Calculated properties

AuSeO3 (space group P-1) by HSE06 hybrid DFT -> calculated min. direct gap 1.69 eV, calculated electronic band gap Eg with SOC included 1.30 eV, calculated min. direct gap (incl. SOC) 1.64 eV